Computed values

DFT (r2SCAN) run on non-crystalline InGaZnO4 formed by cooling at 270 kelvin per picosecond, O atom (bonded to 3 In and 1 Zn; 2.56 Å from the defect) at an O vacancy holding one H (charge -1; as H on metal; the missing O was bonded to 2 In and 1 Ga; nearest metals Zn at 1.5 Å, In at 1.9 Å, Zn at 2.1 Å, Zn at 2.6 Å and Ga at 3.0 Å) (remark: not checked against measurements; a learned potential made the glass; metals trap two of the electrons, and in HSE06 such forms are almost never as stable as charge +1; includes a lasting rearrangement of the glass; without the cell's charged background, about 0.2 eV higher per unit of positive charge; with the core hole its sign may differ) finished: initial-state chemical shift of the O 1s binding energy from its mean in the defect-free film = 0.32 eV, initial-state chemical shift of the O 1s XPS binding energy from the same atom's defect-free value = 0.14 eV
DFT (r2SCAN) run on amorphous In2O3, O atom (bonded to 4 In; 2.66 Å from the defect) at an O vacancy holding one H (charge +1; as H on metal; the missing O was bonded to 3 In; nearest metals In at 2.3 Å, In at 2.7 Å, In at 2.8 Å, In at 2.8 Å and In at 3.6 Å) (remark: not checked against measurements; a learned potential made the glass; without the cell's charged background, about 0.2 eV higher per unit of positive charge; with the core hole its sign may differ) finished: initial-state chemical shift of the O 1s binding energy from its mean in the defect-free film = -0.13 eV, initial-state chemical shift of the O 1s XPS binding energy from the same atom's defect-free value = -0.06 eV
DFT (r2SCAN) run on amorphous In-Ga-Zn oxide (In:Ga:Zn = 1:4:1), O atom (bonded to 2 Ga and 1 Zn; to 1 In, 1 Ga and 2 Zn without the defect; 3.48 Å from the defect) at an O vacancy (charge +2; the missing O was bonded to 1 In and 2 Ga; nearest metals Ga at 2.6 Å, In at 2.7 Å, Ga at 3.1 Å, Ga at 3.3 Å and Zn at 3.4 Å) (remark: not checked against measurements; a learned potential made the glass; includes a lasting rearrangement of the glass; without the cell's charged background, about 0.2 eV higher per unit of positive charge; with the core hole its sign may differ) finished: initial-state chemical shift of the O 1s binding energy from its mean in the defect-free film = 0.18 eV, initial-state chemical shift of the O 1s XPS binding energy from the same atom's defect-free value = 0.09 eV
DFT (r2SCAN) run on amorphous Ga2O3, O atom (bonded to 3 Ga; 3.83 Å from the defect) at interstitial H (charge +1; as a hydroxyl; nearest metals Ga at 2.3 Å, Ga at 2.4 Å, Ga at 2.4 Å, Ga at 2.8 Å and Ga at 3.0 Å) (remark: not checked against measurements; a learned potential made the glass; without the cell's charged background, about 0.2 eV higher per unit of positive charge; with the core hole its sign may differ) finished: initial-state chemical shift of the O 1s binding energy from its mean in the defect-free film = 0.23 eV, initial-state chemical shift of the O 1s XPS binding energy from the same atom's defect-free value = 0.29 eV
DFT (r2SCAN) run on amorphous In-Zn-O with In:Zn = 1:1, O atom (bonded to 4 In; 2.49 Å from the defect) at an O vacancy holding two H (charge 0; as two H on metals; the missing O was bonded to 4 In; nearest metals In at 2.1 Å, In at 2.2 Å, In at 2.2 Å, In at 2.3 Å and Zn at 3.5 Å) (remark: not checked against measurements; a learned potential made the glass; with the core hole its sign may differ) finished: initial-state chemical shift of the O 1s binding energy from its mean in the defect-free film = 0.21 eV, initial-state chemical shift of the O 1s XPS binding energy from the same atom's defect-free value = 0.06 eV
DFT (r2SCAN) run on a-In–Ga–Zn–O with cation ratio In:Ga:Zn = 4:2:3, O atom (bonded to 2 In and 1 Ga; 3.51 Å from the defect) at interstitial H (charge +1; as a hydroxyl; nearest metals Zn at 2.3 Å, In at 2.4 Å, Ga at 2.5 Å, Zn at 2.7 Å and In at 3.0 Å) (remark: not checked against measurements; a learned potential made the glass; includes a lasting rearrangement of the glass; without the cell's charged background, about 0.2 eV higher per unit of positive charge; with the core hole its sign may differ) finished: initial-state chemical shift of the O 1s binding energy from its mean in the defect-free film = -0.32 eV, initial-state chemical shift of the O 1s XPS binding energy from the same atom's defect-free value = -0.04 eV
DFT (r2SCAN) run on amorphous In-Ga-Zn oxide (In:Ga:Zn = 5:1:3), O atom (bonded to 4 In; 3.95 Å from the defect) at interstitial H (charge -1; as a hydroxyl; nearest metals Zn at 2.6 Å, In at 2.6 Å, Zn at 3.0 Å, In at 3.0 Å and In at 3.2 Å) (remark: not checked against measurements; a learned potential made the glass; it may ionize in a larger cell; metals trap two of the electrons, and in HSE06 such forms are almost never as stable as charge +1; includes a lasting rearrangement of the glass; without the cell's charged background, about 0.2 eV higher per unit of positive charge; with the core hole its sign may differ) finished: initial-state chemical shift of the O 1s binding energy from its mean in the defect-free film = 0.22 eV, initial-state chemical shift of the O 1s XPS binding energy from the same atom's defect-free value = 0.16 eV
DFT (r2SCAN) run on a-In–Ga–Zn–O with cation ratio In:Ga:Zn = 1:3:2, O atom (bonded to 2 Ga and 2 Zn; 3.34 Å from the defect) at an O vacancy holding one H (charge -1; as H on metal; the missing O was bonded to 3 Ga; nearest metals Ga at 1.4 Å, In at 2.1 Å, Zn at 2.4 Å, Ga at 3.3 Å and Ga at 3.4 Å) (remark: not checked against measurements; a learned potential made the glass; metals trap two of the electrons, and in HSE06 such forms are almost never as stable as charge +1; without the cell's charged background, about 0.2 eV higher per unit of positive charge; with the core hole its sign may differ) finished: initial-state chemical shift of the O 1s binding energy from its mean in the defect-free film = -0.42 eV, initial-state chemical shift of the O 1s XPS binding energy from the same atom's defect-free value = -0.09 eV